Relaxed structures from a DFT study of the reaction O-H* + SiH3Cl → O-SiH3* + HCl (first ligand exchange) on amorphous SiO2 with 4.1 OH per nm²

They can include metastable forms, forms that only their symmetry keeps from distorting, and reference structures, such as a clean host or a free molecule. Many lattices were held, and may come from another functional. Learned potentials proposed many of the starting structures, and made any amorphous part.

A slab (14 H, 60 O and 30 Si atoms), relaxed in r2SCAN+rVV10 with the first 34 atoms held:
104
Lattice="12.0481 0 0 -0.1842 12.0409 0 0 0 27.5" pbc="T T F"
H 6.495 8.504 6
H 1.397 2.37 6.221
H 5.891 4.253 6.189
H 11.44 11.547 6.235
O 0.269 11.591 6.618
O 0.771 2.226 6.933
O 8.161 3.645 7.092
H 10.633 4.226 7.212
Si 6.606 3.958 7.436
Si 6.571 8.685 7.449
Si 0.771 0.764 7.654
O 7.192 10.182 7.743
H 2.94 4.14 7.884
Si 9.444 3.98 8.027
O 5.941 2.668 8.148
O 7.549 7.546 8.092
O 5.076 8.57 8.086
O 2.237 0.405 8.21
O 6.488 5.182 8.481
O 9.145 0.083 8.704
O 11.695 0.874 8.784
O 9.067 5.368 8.81
O 3.884 10.753 8.875
O 9.703 2.679 8.951
Si 7.654 6.183 8.968
Si 7.948 10.878 9
Si 3.326 0.06 9.347
Si 10.2 1.178 9.301
Si 4.285 9.267 9.312
O 8.806 9.659 9.647
O 2.968 8.441 9.835
O 6.863 11.426 10.101
O 5.329 9.28 10.562
O 2.308 11.819 10.685
Si 3.018 4.295 9.33
O 3.011 5.891 9.457
O 4.471 1.165 9.661
Si 5.368 2.515 9.671
O 4.388 3.75 9.99
O 1.813 3.589 10.158
O 7.322 6.418 10.537
Si 2.853 7.019 10.571
O 6.529 2.62 10.813
O 10.356 1.094 10.902
Si 9.199 9.472 11.214
O 1.409 6.784 11.278
O 10.688 9.994 11.493
O 11.732 3.282 11.551
O 4.136 7.027 11.577
Si 1.301 3.311 11.672
O 9.006 7.958 11.712
Si 7.111 11.49 11.705
O 9.044 3.184 11.766
Si 10.453 2.367 11.908
Si 4.963 8.401 11.911
O 7.974 0.86 12.037
Si 7.614 2.433 12.011
Si 7.658 7.083 11.966
Si 2.014 0.28 12.143
O 8.182 10.36 12.104
O 1.949 1.915 12.227
O 0.337 11.783 12.382
O 6.41 8 12.489
O 1.696 4.571 12.652
Si 1.183 6.122 12.746
O 5.867 11.326 12.726
O 3.967 9.257 12.847
Si 11.43 10.568 12.808
O 7.943 6.053 13.172
O 11.718 6.137 13.348
O 2.77 11.627 13.271
O 10.722 1.831 13.401
O 0.233 9.309 13.357
O 7.149 2.761 13.526
O 1.971 7.172 13.718
O 10.364 11.215 13.872
Si 3.376 10.278 13.958
Si 1.177 8.454 14.369
Si 5.961 11.281 14.38
Si 10.311 0.687 14.464
H 8.03 10.427 14.518
Si 8.237 6.472 14.731
O 8.766 0.943 14.828
Si 11.196 6.607 14.836
O 9.707 7.193 14.754
O 6.241 0.733 14.95
Si 7.399 1.856 14.882
O 2.284 9.503 14.883
O 7.141 10.264 14.858
O 4.58 10.678 14.937
H 7.041 8.36 15.137
O 7.11 7.417 15.36
O 0.154 7.756 15.422
O 8.346 5.123 15.636
H 0.632 2.956 15.665
O 11.253 0.843 15.757
H 11.812 4.655 15.837
O 11.111 5.317 15.834
H 9.254 4.954 15.943
H 7.547 3.712 16.067
O 7.327 2.765 16.187
Si 0.23 1.828 16.56
H 1.44 1.073 16.935
H 11.607 2.395 17.75

A slab (14 H, 60 O and 30 Si atoms), relaxed in r2SCAN+rVV10 with the first 34 atoms held:
104
Lattice="12.0481 0 0 -0.1842 12.0409 0 0 0 27.5" pbc="T T F"
H 6.495 8.504 6
H 1.397 2.37 6.221
H 5.891 4.253 6.189
H 11.44 11.547 6.235
O 0.269 11.591 6.618
O 0.771 2.226 6.933
O 8.161 3.645 7.092
H 10.633 4.226 7.212
Si 6.606 3.958 7.436
Si 6.571 8.685 7.449
Si 0.771 0.764 7.654
O 7.192 10.182 7.743
H 2.94 4.14 7.884
Si 9.444 3.98 8.027
O 5.941 2.668 8.148
O 7.549 7.546 8.092
O 5.076 8.57 8.086
O 2.237 0.405 8.21
O 6.488 5.182 8.481
O 9.145 0.083 8.704
O 11.695 0.874 8.784
O 9.067 5.368 8.81
O 3.884 10.753 8.875
O 9.703 2.679 8.951
Si 7.654 6.183 8.968
Si 7.948 10.878 9
Si 3.326 0.06 9.347
Si 10.2 1.178 9.301
Si 4.285 9.267 9.312
O 8.806 9.659 9.647
O 2.968 8.441 9.835
O 6.863 11.426 10.101
O 5.329 9.28 10.562
O 2.308 11.819 10.685
Si 3.017 4.295 9.329
O 3.011 5.892 9.456
O 4.471 1.165 9.661
Si 5.367 2.516 9.67
O 4.386 3.749 9.99
O 1.81 3.592 10.158
O 7.322 6.419 10.537
Si 2.854 7.019 10.57
O 6.532 2.624 10.808
O 10.353 1.094 10.903
Si 9.199 9.473 11.214
O 1.409 6.785 11.277
O 10.688 9.994 11.495
O 11.731 3.278 11.553
O 4.138 7.025 11.575
Si 1.3 3.31 11.672
O 9.006 7.959 11.713
Si 7.11 11.491 11.705
O 9.045 3.182 11.775
Si 10.453 2.362 11.916
Si 4.963 8.399 11.91
O 7.968 0.862 12.036
Si 7.611 2.436 12.011
Si 7.658 7.083 11.966
Si 2.015 0.28 12.144
O 8.183 10.362 12.104
O 1.951 1.914 12.224
O 0.339 11.781 12.383
O 6.41 8 12.489
O 1.694 4.57 12.652
Si 1.182 6.122 12.745
O 5.866 11.321 12.724
O 3.965 9.255 12.844
Si 11.428 10.569 12.81
O 7.944 6.052 13.17
O 11.717 6.14 13.348
O 2.771 11.625 13.271
O 10.728 1.828 13.408
O 0.228 9.309 13.365
O 7.132 2.766 13.52
O 1.97 7.172 13.717
O 10.361 11.218 13.873
Si 3.379 10.275 13.956
Si 1.178 8.454 14.37
Si 5.96 11.281 14.378
Si 10.3 0.693 14.472
H 8.027 10.422 14.488
Si 8.237 6.466 14.73
O 8.75 0.952 14.811
Si 11.198 6.609 14.837
O 9.706 7.188 14.754
O 6.228 0.734 14.944
Si 7.383 1.861 14.875
O 2.289 9.499 14.882
O 7.146 10.27 14.855
O 4.583 10.671 14.937
H 7.04 8.353 15.137
O 7.112 7.411 15.362
O 0.159 7.752 15.427
O 8.345 5.115 15.632
O 11.213 0.871 15.781
O 11.109 5.322 15.839
H 9.251 4.936 15.937
H 11.864 4.741 15.96
H 7.533 3.711 16.068
O 7.303 2.766 16.184
H 0.094 10.716 16.452
Si 11.972 0.02 16.965
H 1.148 0.761 17.337
H 10.891 11.931 18.134

A slab (14 H, 60 O and 30 Si atoms), relaxed in r2SCAN+rVV10 with the first 34 atoms held:
104
Lattice="12.0481 0 0 -0.1842 12.0409 0 0 0 27.5" pbc="T T F"
H 6.495 8.504 6
H 1.397 2.37 6.221
H 5.891 4.253 6.189
H 11.44 11.547 6.236
O 0.269 11.59 6.618
O 0.771 2.226 6.933
O 8.161 3.645 7.092
H 10.634 4.226 7.212
Si 6.606 3.958 7.436
Si 6.571 8.685 7.449
Si 0.771 0.764 7.654
O 7.192 10.182 7.744
H 2.94 4.14 7.884
Si 9.444 3.98 8.027
O 5.941 2.668 8.148
O 7.549 7.546 8.092
O 5.076 8.57 8.086
O 2.237 0.405 8.21
O 6.488 5.182 8.481
O 9.145 0.083 8.704
O 11.695 0.874 8.784
O 9.067 5.368 8.81
O 3.884 10.753 8.875
O 9.703 2.679 8.951
Si 7.654 6.183 8.968
Si 7.948 10.878 9
Si 3.326 0.06 9.346
Si 10.2 1.178 9.301
Si 4.285 9.267 9.312
O 8.806 9.659 9.647
O 2.968 8.441 9.835
O 6.863 11.426 10.101
O 5.329 9.28 10.562
O 2.308 11.819 10.685
Si 3.018 4.295 9.329
O 3.009 5.892 9.456
O 4.471 1.165 9.662
Si 5.367 2.516 9.671
O 4.388 3.75 9.99
O 1.813 3.589 10.159
O 7.326 6.418 10.537
Si 2.854 7.019 10.571
O 6.529 2.622 10.812
O 10.357 1.095 10.902
Si 9.2 9.475 11.215
O 1.41 6.783 11.28
O 10.686 10.004 11.497
O 11.734 3.282 11.553
O 4.139 7.024 11.575
Si 1.303 3.311 11.673
O 9.01 7.961 11.712
Si 7.11 11.491 11.706
O 9.044 3.185 11.766
Si 10.453 2.368 11.908
Si 4.966 8.398 11.91
O 7.974 0.862 12.034
Si 7.613 2.434 12.01
Si 7.663 7.084 11.966
Si 2.019 0.28 12.144
O 8.182 10.361 12.105
O 1.951 1.915 12.229
O 0.343 11.784 12.394
O 6.413 7.998 12.488
O 1.699 4.57 12.654
Si 1.185 6.121 12.748
O 5.867 11.327 12.727
Si 11.428 10.571 12.814
O 3.972 9.25 12.851
O 7.95 6.054 13.171
O 2.785 11.622 13.26
O 10.721 1.832 13.401
O 11.721 6.134 13.354
O 0.225 9.307 13.363
O 7.145 2.762 13.523
O 1.972 7.174 13.718
O 10.368 11.222 13.882
Si 3.38 10.275 13.956
Si 1.176 8.454 14.37
Si 5.96 11.284 14.382
Si 10.301 0.695 14.47
H 8.032 10.435 14.529
Si 8.241 6.472 14.731
O 8.754 0.94 14.825
Si 11.199 6.605 14.842
O 9.71 7.193 14.758
Si 7.391 1.859 14.881
O 2.282 9.507 14.88
O 7.141 10.269 14.862
O 4.581 10.676 14.939
O 6.232 0.737 14.95
H 7.041 8.359 15.133
O 7.113 7.417 15.359
O 0.158 7.754 15.427
H 1.718 0.826 15.508
O 8.347 5.123 15.636
H 0.662 2.964 15.749
O 11.22 0.888 15.779
O 11.108 5.317 15.842
H 11.808 4.654 15.86
H 9.256 4.948 15.938
H 7.548 3.717 16.062
Si 0.616 1.54 16.19
O 7.319 2.772 16.184
H 0.759 1.478 17.655

A slab (14 H, 60 O and 30 Si atoms), relaxed in r2SCAN+rVV10 with the first 34 atoms held:
104
Lattice="12.0481 0 0 -0.1842 12.0409 0 0 0 27.5" pbc="T T F"
H 6.495 8.504 6
H 1.397 2.37 6.221
H 5.891 4.253 6.189
H 11.44 11.547 6.236
O 0.269 11.59 6.618
O 0.771 2.226 6.933
O 8.161 3.645 7.092
H 10.634 4.226 7.212
Si 6.606 3.958 7.436
Si 6.571 8.685 7.449
Si 0.771 0.764 7.654
O 7.192 10.182 7.744
H 2.94 4.14 7.884
Si 9.444 3.98 8.027
O 5.941 2.668 8.148
O 7.549 7.546 8.092
O 5.076 8.57 8.086
O 2.237 0.405 8.21
O 6.488 5.182 8.481
O 9.145 0.083 8.704
O 11.695 0.874 8.784
O 9.067 5.368 8.81
O 3.884 10.753 8.875
O 9.703 2.679 8.951
Si 7.654 6.183 8.968
Si 7.948 10.878 9
Si 3.326 0.06 9.346
Si 10.2 1.178 9.301
Si 4.285 9.267 9.312
O 8.806 9.659 9.647
O 2.968 8.441 9.835
O 6.863 11.426 10.101
O 5.329 9.28 10.562
O 2.308 11.819 10.685
Si 3.013 4.297 9.329
O 3.013 5.893 9.453
O 4.474 1.163 9.662
Si 5.362 2.517 9.669
O 4.384 3.75 9.991
O 1.806 3.593 10.155
O 7.322 6.428 10.533
Si 2.853 7.018 10.572
O 6.524 2.622 10.817
O 10.333 1.086 10.904
Si 9.205 9.472 11.212
O 1.412 6.784 11.277
O 11.732 3.258 11.549
O 10.69 10.004 11.479
O 4.142 7.022 11.571
Si 1.301 3.311 11.673
O 9.007 7.963 11.719
Si 7.106 11.481 11.702
O 9.041 3.175 11.768
Si 10.452 2.354 11.917
Si 4.964 8.396 11.91
Si 7.61 2.439 12.008
Si 7.662 7.08 11.967
Si 2.013 0.285 12.142
O 7.936 0.858 12.079
O 8.189 10.365 12.105
O 1.965 1.919 12.22
O 0.329 11.806 12.371
O 6.413 7.999 12.493
O 1.685 4.573 12.647
Si 1.168 6.123 12.747
O 5.855 11.281 12.707
O 3.963 9.246 12.849
Si 11.434 10.578 12.794
O 7.947 6.026 13.146
O 11.697 6.161 13.322
O 0.253 9.328 13.327
O 2.767 11.618 13.266
O 10.704 1.82 13.411
O 7.149 2.779 13.534
O 1.956 7.172 13.72
O 10.354 11.211 13.855
Si 3.359 10.264 13.954
Si 1.159 8.457 14.361
H 7.998 10.31 14.391
Si 5.952 11.225 14.353
Si 10.327 0.67 14.481
Si 8.25 6.375 14.726
Si 7.388 1.815 14.828
Si 11.21 6.578 14.841
O 9.702 7.121 14.773
O 7.145 10.232 14.84
O 6.245 0.688 14.911
O 8.784 0.987 14.885
O 2.275 9.496 14.885
O 4.571 10.66 14.936
H 7.028 8.245 15.141
O 7.111 7.309 15.373
O 0.114 7.793 15.402
O 8.47 5.035 15.578
O 11.293 0.716 15.772
H 7.794 4.376 15.809
O 11.402 5.299 15.79
O 7.203 2.799 16.112
H 11.255 1.51 16.316
H 10.263 3.165 16.628
H 7.089 2.392 16.974
Si 10.94 4.41 17.075
H 0.127 4.001 17.787
H 10.056 5.149 17.998
